Simulation summary

With transition-state theory with Eckart tunneling on PBE0-D3(BJ)//ωB97X-D3(BJ), we obtain for the gas-phase MeCp protonolysis MeCpPtMe3 + CH₃CH₂OH → Pt(CH₃CH₂O)(CH₃)₃ + MeCpH (MeCpH: 1-methylcyclopentadiene) (remark: the same calculation in ωB97M-V missed its lab check on rates) a log10 rate constant (cm3 molecule-1 s-1, 100 °C, high-P limit) of -28.4, a log10 rate constant (cm3 molecule-1 s-1, 200 °C, high-P limit) of -24.5, a log10 rate constant (cm3 molecule-1 s-1, 300 °C, high-P limit) of -22.8 and a log10 rate constant (cm3 molecule-1 s-1, 400 °C, high-P limit) of -21.7.